DFT (PBE) predicts that monoclinic caustic soda ([001] axis strained uniaxially by +0.8%) has a longest O bond length in the first coordination shell of 0.973 Å.

DFT (PBEsol) predicts that In3Cu5O4 (space group Cm, no. 8) ((010) biaxial strain, ε = -2%) has a longest O bond length in the first coordination shell of 1.869 Å and a strain perpendicular to the (010) plane of 2.946 %.

DFT (PBE) gives VO2(B) (space group C2/m) (+0.8% biaxial strain in the (001) plane) a longest O bond length in the first coordination shell of 2.119 Å and a strain perpendicular to the (001) plane of -0.844 %.

DFT (PBEsol) predicts that TiCrO4 (space group Pmn2_1, no. 31) has a longest O bond length in the first coordination shell of 2.006 Å.

DFT (PBE) gives ordered Ba0.5Sr0.5ZrO3 (space group Amm2, no. 38) a longest O bond length in the first coordination shell of 2.130 Å.

DFT (PBEsol) gives HfSnGe2O8 (space group Cmm2, no. 35) ((010) biaxial strain, ε = +2.4%) a longest O bond length in the first coordination shell of 2.116 Å and a strain perpendicular to the (010) plane of -0.696 %.

DFT (PBE) predicts that niobia (space group Pmmn, no. 59) has a longest O bond length in the first coordination shell of 2.224 Å.

DFT (LDA) gives GeSi2O6 (space group C222, no. 21) ([001] axis strained uniaxially by -1.5%) a longest O bond length in the first coordination shell of 1.719 Å and a mean transverse normal strain of 0.665 %.